First-principles data

Q: What does r2SCAN give for an In atom (bonded to 6 O; 3.83 Å from the defect) at interstitial H (charge -1; as H on metal; nearest metals Ga at 1.6 Å, In at 2.3 Å, In at 2.9 Å, In at 3.5 Å and In at 3.6 Å) in amorphous indium-gallium oxide (2:1 In:Ga) (remark: not checked against measurements; a learned potential made the glass; usually not the lowest form at this charge; includes a lasting rearrangement of the glass; without the cell's charged background, about 0.2 eV higher per unit of positive charge; with the core hole its sign may differ)?
A: The In 1s binding energy shift in the initial-state approximation, relative to the In mean in the pristine film is 0.11 eV and the initial-state ΔBE(In 1s) vs. the same atom without the defect is -0.02 eV.

Q: What does r2SCAN give for Zn on Si's site next to interstitial C in diamond cubic Si (space group Fd-3m) (net spin 0 μB at charge 0 and 1 μB at charge -1, in a metastable form at charge 0) (remark: the same atoms are lower as another defect; such values missed their lab check)?
A: The PL FWHM (0 K, electron capture, initial charge 0) is 0.09 eV and the emission linewidth at 0 K for hole capture by the -1 charge state is 0.09 eV.

Q: What does r2SCAN+rVV10 give for the band of the Si-O stretch of OH bonded to Si (2 modes per cell) at the reacting site before the step Hf-O-H* + SiCl4 → Hf-O-SiCl3* + HCl (earlier: HfCl4 binds at O-H and loses Cl as HCl, then H2O replaces the grafted group's Cl with OH, releasing HCl (three times)) on low-cristobalite SiO2(101) (single-silanol coverage: 4.9 nm⁻²) (1.6 nm² cell)?
A: The avg. bond length (stretching bonds) is 1.615 Å, the Cartesian force constant of the bonded pair projected onto the bond axis is 28.1 eV/Å² and the contribution of the assigned motion to the band is 68 %.

Task: estimate the PBEsol on HSE06 geometries result for Mo at an interstitial site in 4H-SiC (4H polytype, charge +2, spin 1, about Cs symmetry, nucleus: Si with 4 C at 1.77 to 2.07 Å and 1 Mo at 2.20 Å, 2.2 Å from the atom with the most spin) (remark: the ground state is unsure).
Answer: atomic spin population (Voronoi partitioning) 0.030 electrons

Q: What does r2SCAN+rVV10 give for Pb substituting for Mo in 3R-MoS2 (space group R3m)?
A: The nearest-neighbour Pb–S distance, charge state -1 is 2.61 Å, the lead displacement from the lattice site in the -1 charge state is 0.05 Å, the nearest-neighbour Pb–S distance, charge state -2 is 2.60 Å and the lead displacement from the lattice site in the -2 charge state is 0.02 Å.

Task: estimate the HSE06 result for Ba on Hf's site next to Ta on Hf's site in monoclinic HfO2 (space group P21/c) (charge 0, spin 1/2, about C1 symmetry, nucleus: O with 2 Hf at 2.00 to 2.06 Å, 1 O at 2.04 Å and 1 Ba at 2.45 Å, 2.04 Å from the atom with the most spin) (remark: this charge is never the stable one).
Answer: l = 1 component of the spin population in the atom's PAW sphere 0.378 electrons

Task: estimate the r2SCAN with HSE06 band edges result for Ti at an interstitial site in ordered Ga0.875Al0.125As (space group F-43m) (an ordered alloy) (remark: a lower state may be missing; a further charge may be stable).
Answer: maximum stable charge state 2 e and lowest stable charge state 0.00 e

Q: What does r2SCAN+rVV10 give for the reaction 1/2 I2(g) → I(surface) on initially bare TiN(100), after adsorbing 11.2 I per nm² (0.71 nm² cell) (remark: not checked against measurements; a rebuilt layer, which a real surface needn't reach)?
A: The cumulative average reaction energy up to this coverage, starting from zero is -1.03 eV and the mean ΔE_rxn from 8.4 nm⁻² up to this coverage is -0.06 eV.